[DFT (r2SCAN)] layered LiNbO2, (10-10)-plane biaxial strain: +2%, cell clamped out of plane: static k value = 17.0
[DFT (r2SCAN)] ScTlSSe in P-6m2: static k value = 27.5
[DFT (r2SCAN)] cubic CaZrF6 in Fm-3m, (001) in-plane biaxial strain of +0.8%: static k value = 5.4
[DFT (r2SCAN)] Rb2PdSSe in Imm2: static k value = 8.7
[DFT (PBEsol)] SrMg2As2 in I4/mmm (remark: doubtful): static k value = 33.9
[DFT (r2SCAN)] NaLiTe in Pnma: static k value = 10.1
[DFT (r2SCAN)] isokite (CaMgPO4F), shear strain of +2.25% between the [100] and [010] directions: static k value = 11.6
[DFT (PBEsol)] Zn2SSe in P-4m2, (001)-plane biaxial strain: +2.4%, cell clamped out of plane: static k value = 10.4
[DFT (PBEsol)] CdAl4P4Se in R3m: static k value = 10.7
[DFT (PBEsol)] LiBeP in P63/mmc: static k value = 22.4
[DFT (PBEsol)] CdIn2SiO6 in R3: static k value = 14.7
[r²SCAN+D3(BJ)-ATM] K2PdO3 in C2/m (remark: doubtful): static k value = 16.5
[DFT (r2SCAN)] Ba4Tl3InBi4 in Cm, in the Ba4Tl3InSb4 lattice (remark: doubtful): static k value = 17.9
[DFT-LDA] Rb2NaRhI2Br4 in C2/m: static k value = 7.6
[DFT (PBEsol)] Sc2In2AlN5 in R-3m: static k value = 36.2
[DFT (PBEsol)] BeCdSeTe in Pmm2 (remark: doubtful): static k value = 10.8